formula & symmetry & case & theory & remark & result \\
\hline
vapor-phase ligand metathesis of ScH$_{2}$Cl with AlH$_{3}$ giving ScH$_{3}$ and AlH$_{2}$Cl & - & - & collision-limit rate theory on PBE0-D3(BJ)//ωB97X-D3(BJ) & not checked against measurements; no saddle was found, and the real rate may be far lower; the pair may be trapped as a complex & log10 of an upper bound on the rate constant in cm³ molecule⁻¹ s⁻¹ (100 °C, high-pressure limit) -19.2; log10 of an upper bound on the rate constant in cm³ molecule⁻¹ s⁻¹ (200 °C, high-pressure limit) -17.1; log10 of an upper bound on the rate constant in cm³ molecule⁻¹ s⁻¹ (300 °C, high-pressure limit) -15.7; log10 of an upper bound on the rate constant in cm³ molecule⁻¹ s⁻¹ (400 °C, high-pressure limit) -14.7 \\
O-vacancy center near the interface of a nitrided SiO$_{2}$ gate dielectric on polar-oriented 4H-SiC & - & 0.6 Å into the amorphous SiO2 from interface 2, the C face, (000-1), of 4H-SiC against nitrided SiO2, total charge 0, reaction: Si-C + H2O → Si-OH + H-C & RPBE & one path at one site in one model; an end point may not be fully relaxed; may include a change elsewhere in the stack; the path dips below its start; not checked against measurements & energy of the initial state relative to the neutral site alone and H2O in the gas 1.20 eV \\
the gas-phase dissociative ionization e⁻ + Cr(CO)5(OH2) → Cr(CO)4(OH2) + CO⁺ + 2 e⁻ & - & - & B2GP-PLYP-D3(BJ)//ωB97X-D3(BJ) & not checked against measurements & thermochemical threshold energy at 0 K 15.51 eV \\
polar orthorhombic (Pca21) Hf0.25Zr0.75O2 with Si on 6.25% of the cation sites & - & stress-free, one quasi-random Zr23Hf7Si2O64 cell & PBEsol & a more distorted form of the stress-free polar phase is lower & mean static permittivity (at fixed strain) 28.7; static permittivity along the long axis a (at fixed strain) 21.1; static permittivity along b (at fixed strain) 31.6; static permittivity along the polar axis c (at fixed strain) 33.3 \\
silicon & - & (Sn$_\text{Si}$–Cu$_\text{i}$) defect complex, net spin 0 μB at charge +1 and 1 μB at charge 0 & HSE06 & depends on the cell's size; such values missed their lab check & emission width at 0 K (electron capture at charge +1) 0.04 eV; emission width at 0 K (hole capture at charge 0) 0.04 eV \\
α-alumina & #167 & (La$_\text{Al}$–V$_\text{O}$) defect complex, charge +1, spin 1/2, about C1 symmetry, nucleus: Al with 5 O at 1.81 to 1.96 Å, with the most spin & DD-PBE0 on HSE06 geometries & the isotropic part lacks core polarization & isotropic ²⁷Al hyperfine coupling a 237 MHz; axial ²⁷Al hyperfine coupling b (A∥ = a + 2b) 18.4 MHz \\
reaction Rh(CH2CHCHCH2)(Cp)* → Rh(cyclo[CCHCHCHCH])(CH2CHCHCH2)* + H* on Rh(111) precovered with 12.7 H per nm² & - & 1.57 nm² cell & harmonic transition-state theory on RPBE//rev-vdW-DF2 & the barrier may be too high, as the path starts above the reactants' lowest state; may be too fast, as any rise to the separated fragments isn't counted & log10 of the reaction probability per collision from the gas (300 °C, if the layer doesn't block it) -15.5 \\
(0001)-oriented wurtzite-phase ZnO, surface-hydroxylated to 5.6 bridging OH groups/nm² & - & surface Zn atom (bonded to 4 O; 1.3 Å below the adsorbate-free surface's top heavy atom; one of 3 alike) beside reacted AlMe3 (split into C2H6Al (on O) and CH3 (on Zn)), coverage 0.92 per nm² & PBEsol ΔSCF on r2SCAN+rVV10 geometries & its lab check passed, but had no case like this; the slab has an unscreened polarization field; the slab's own field lowers the top's lines by roughly 0.2 eV against the substrate's; its calibration, in a metal, may not carry over; other products may be lower & core-level Zn 2p3/2 binding energy (from the vacuum level of the adsorbate-free surface, calibrated to one measured line) 1024.37 eV \\
silver & - & (Ga$_\text{Ag}$–V$_\text{Ag}$) defect complex, in the lowest form on its migration path & RPBE & the same calculation in PBEsol missed its lab check & lowest principal value of the elastic dipole (positive if it expands the crystal) -3.2 eV; middle principal value of the elastic dipole (positive if it expands the crystal) -3.1 eV; highest principal value of the elastic dipole (positive if it expands the crystal) -2.7 eV \\
monoclinic hafnium oxide & - & (Nb$_\text{Hf}$–Sc$_\text{Hf}$) defect complex, charge -1, spin 1/2, about C1 symmetry, nucleus: O with 3 Hf at 2.15 to 2.26 Å and 1 Nb at 2.17 Å, 2.17 Å from the atom with the most spin & HSE06 & - & isotropic ¹⁷O hyperfine coupling a 1.56 MHz; axial ¹⁷O hyperfine coupling b (A∥ = a + 2b) -3.86 MHz; quadrupole coupling eQVzz/h of ¹⁷O -1.11 MHz; field-gradient asymmetry η 0.20; net spin on the atom (in its Voronoi cell) 0.035 electrons; net p spin on the atom (in its PAW sphere) 0.008 electrons \\
low-cristobalite SiO$_{2}$(101) (single-silanol coverage: 4.9 nm⁻²) & - & band of the bend of OH bonded to Si (the higher in wavenumber of 2 such; one mode per cell) at the reacting site before the step Hf-O-H* + SiMe3(NMe2) → Hf-O-SiMe3* + HNMe2 (earlier: HfCl4 binds at O-H and loses Cl as HCl, then H2O replaces the grafted group's Cl with OH, releasing HCl (three times)), 1.6 nm² cell & r2SCAN+rVV10 & not checked against measurements & infrared intensity (per cell, field normal to the surface) 37 km/mol \\
A-type lanthanum oxide & - & (N$_\text{O}$–Si$_\text{La}$) defect complex, charge +3, spin 1/2, on the O site with 4 La at a mean 2.39 Å, about C1 symmetry, nucleus: La with 7 O at 2.30 to 2.86 Å, 3.63 Å from the atom with the most spin & HSE06 & the isotropic part lacks core polarization & principal ¹³⁹La hyperfine value (smallest in size) 4.67 MHz; principal ¹³⁹La hyperfine value (middle in size) 4.83 MHz; principal ¹³⁹La hyperfine value (largest in size) 14.8 MHz \\
thermal ALD of Co on Co(0001) from CoCp(CO)2, then (CH3)2NNH2 & - & doses: 10 Pa for 2 s then 100 Pa for 10 s, with 5 s purges & a mean-field microkinetic model on optB88-vdW//rev-vdW-DF2 (worse than guessing on published processes) & this model missed its lab check; the model has no sink for the precursor's carbon, so any that stays limits growth; saturation is unsure, as dense layers rebuild the surface; no growth of Co, with solid C favoured; that may be false, as this functional puts deposition too far uphill & net Co growth per cycle (100 °C) 0.00 atoms/nm²; net Co growth per cycle (200 °C) 0.00 atoms/nm²; net Co growth per cycle (300 °C) 0.00 atoms/nm²; net Co growth per cycle (400 °C) 0.00 atoms/nm² \\
PtF$_{4}$* → PtF$_{3}$* + F* elementary reaction on Si-terminated PtSi ((011) facet, axes b < a < c) with an Pt precoverage of 12.7 per nm² & - & 1.58 nm² cell & RPBE//rev-vdW-DF2 & the layer has a lower arrangement that the search missed; the surface itself rearranges; counts from the reactant's rearranged layer; the top may be too high, as its layer is in a higher form than the reactant's; the layer is metastable; the top lies below the separated reactants or products & energy of the transition state less that on the clean surface, both relative to the gas 1.57 eV \\
diffusion of the Si self-interstitial along the coincidence interface of tetragonal WSi2(110) with Si-terminated 3C-SiC(111) & - & matched at 4:9 surface cells, rotated by 0.2°, SiC strained by -1.7% and -2.5% & r2SCAN & this method missed its lab check; an idealized interface & segregation energy from the same defect in bulk WSi2 (negative if bound) -3.55 eV \\
amorphous In-Zn-O with In:Zn = 1:1 & - & Zn atom (bonded to 4 O; 3.29 Å from the defect) (the higher in coupling of 2 such) at an O vacancy with one H 2.0 Å away (charge -1; as H on metal; the missing O was bonded to 1 In and 3 Zn; the metals nearest to the vacant site are In at 1.6 Å, Zn at 1.9 Å, Zn at 2.1 Å, Zn at 2.6 Å and Zn at 3.3 Å) & LAK on r2SCAN geometries & such values missed their lab check; a learned potential made the glass; it may ionize in a larger cell; metals trap two of the electrons, and in HSE06 such forms are almost never as stable as charge +1 & quadrupole coupling C_Q of ⁶⁷Zn 34.7 MHz \\